Calculated properties

Q: What does vdW-DF-C09 give for SrPd2Bi (space group Pmmn)?
A: The density of states within about 0.4 eV of the Fermi level is 0.491 states/eV per atom.

Task: estimate the PET-OMat-S (machine-learned potential) result for orthorhombic Ni5GeAs2 (space group Immm, #71).
Answer: shear modulus (Hill average) 52.80 GPa, Young's modulus (Hill average) 142.3 GPa, Poisson's ratio (Hill average) 0.348, longitudinal speed of sound in a polycrystal 5.230 km/s, transverse speed of sound in a polycrystal 2.528 km/s and elastic Debye temperature 360.1 K

Task: estimate the DFT-r2SCAN result for the point defect V(Ba)[0] in cubic BaSrSi (space group F-43m, #216) (24-atom host supercell) (remark: doubtful: the moment doesn't fit the electron count, so bands are partly filled on this k-mesh).
Answer: computed widest gap near the Fermi level 0.528 eV and computed gap between filled and empty levels 0.000 eV

Q: What does HSE06+BSE give for a sheet of trigonal AsSeCl (space group P3m1, #156) (layer number N = 1)?
A: The binding energy of the lowest direct exciton is 0.677 eV and the energy of the lowest bright exciton is 2.114 eV.

Task: estimate the MS2 result for KScSeTe (space group R3m).
Answer: mean electron effective mass 0.67 m_e

Task: estimate the DFT-HSE06 result for a (110) film of SrSc4Zn5 (slab thickness of about 7 Å, indexed in the ordered cell, Sr atoms nearest the surface replaced with Ba).
Answer: density of states within about 0.2 eV of the Fermi level 0.572 states/eV per atom

Q: What does PET-OMAD-S (machine-learned potential) give for tetragonal Ti6In2N (space group P4/mmm, #123)?
A: The formation energy is -0.6 eV/atom.

Q: What does HLE17 give for the (100) surface plane of monoclinic Hf2RuAu6 (space group C2/m, #12) (12.0 Å thick)?
A: The density of states within about 0.2 eV of the Fermi level is 0.460 states/eV per atom.

Q: What does r²SCAN+D3(BJ) give for monoclinic Pd3Te3Se (space group Cm, #8)?
A: The density of states within about 0.4 eV of the Fermi level is 0.406 states/eV per atom and the energy of mixing from Pd3Te4 and Pd3Se4 in the R-3m structure is 4.284 meV/atom.

Task: estimate the r²SCAN+D3(BJ)-ATM+SOC result for tetragonal Ca4BiTe2Br (space group I4/mmm, #139).
Answer: computed band gap 1.1 eV

Task: estimate the DFT-HSE06 result for the point defect V(Mg)[0] in tetragonal Mg2Rh (space group I4/mmm, #139) (27-site supercell, μ_Mg at the Mg-rich limit) (remark: doubtful: it includes the strain energy of another functional's geometry).
Answer: formation energy 2.5 eV

Task: estimate the PBEsol+DMFT result for the (10-10) surface of CoSb2O6 (space group P-31m) (9.0 Å film) (remark: not the ground state).
Answer: largest lasting moment of a d shell in the paramagnet 2.955 μB and largest instantaneous moment of a d shell 2.967 μB